Calculated properties

1. Sc₆Rh₈Hg₃ [No. 123]: r²SCAN ρ 9.59 g/cc, energy relative to competing phases 40 meV per atom, crystal binding energy relative to isolated atoms 4.84 eV/atom, N(E_F) 0.30 per eV per atom
2. Hf6Ni7Ga16 [Fm-3m]: r²SCAN volume per atom 14.7 Å³ per atom
3. Si [No. 10]: r²SCAN modulus of rigidity (G) 46 GPa, Young's modulus 115 GPa [lab value: Si (diamond, Fd-3m): shear modulus 67 GPa (298 K, in the (111) plane); Si (phase not stated): Young's modulus 165 GPa (melt-infiltrated phase in composite matrix, nanoindentation)]
4. Y₃Pd₃Ga₈ (130) surface [No. 71]: r²SCAN E_vac − E_F 4.07 eV
5. Sr15HgSn8O32 [Pm]: r²SCANh theoretical bandgap energy 3.67 eV
6. Zr₄Se₃S₅ [No. 160]: r²SCAN+rVV10 net magnetization 0.00 μ_B/atom
7. Cs2Sr2HfTi2O8F2 [Fmm2], (100) surface: r²SCAN+rVV10 surface formation energy 0.18 J/m^2
8. Th3As2Se [Immm]: GGA-PBEsol compression modulus 110 GPa
9. PbMg₃Ti₄O₁₂ [No. 148]: G₀W₀@r²SCAN (with r²SCAN's spin-orbit coupling added) theoretical lowest direct energy gap at the G0W0 level including spin–orbit interaction 5.34 eV, lowest direct bandgap relative to the fundamental bandgap (one-shot GW with spin-orbit interaction) 0.56 eV
10. TiPdSi (210) surface [No. 62]: r²SCAN surface formation energy 1.85 J/m^2
11. Bi₂MgS₄ [No. 227]: G0W0 with the Wannier-Mott model (from r²SCAN) (remark: estimated for the indirect exciton, with the direct one at 2.94 eV, and with the binding by the Wannier-Mott model) theoretical optical bandgap at the G0W0/BSE level 2.52 eV
12. SrLaCdNbO6 [P21]: HSE theoretical bandgap energy 5.04 eV
13. ZnBe₂O₃ [No. 44]: r²SCAN+rVV10 volume per atom 8.2 Å³ per atom
14. W2AlB2 [Pmmn]: r²SCAN volume per atom 11.1 Å³ per atom
15. Zn₇Ge(SH)₈Cl₈ [No. 1]: HSE theoretical lowest direct bandgap 4.42 eV, theoretical band gap with SOC 4.41 eV
16. HfTaOs₂ (331) surface [No. 225]: r²SCAN+rVV10 surface formation energy 2.78 J/m^2